Calculated properties

Crystal; Space group; Functional; Remark; ΔH_f [eV per atom]
NbMoCu2Al4; C2; PBEsol; doubtful: it relaxed to a cell whose proportions differ from the given one's by over 8%; -0.17